[PBEsol on r²SCAN geometries] amorphous Ta2O5 between TiN(001) electrodes, model's 8 Ta atoms bonded to five O and one N in the amorphous Ta2O5 in a stack (remark: atoms' shifts narrowly missed their lab check; one small model of the interface; the shift's zero is unsure by a few tenths of an eV): mean initial-state Ta 4f binding-energy shift (relative to the mean line 3 to 5.5 Å from the metal in the amorphous Ta2O5) = -0.15 eV, lowest initial-state Ta 4f binding-energy shift (relative to the mean line 3 to 5.5 Å from the metal in the amorphous Ta2O5) = -0.42 eV, highest initial-state Ta 4f binding-energy shift (relative to the mean line 3 to 5.5 Å from the metal in the amorphous Ta2O5) = 0.16 eV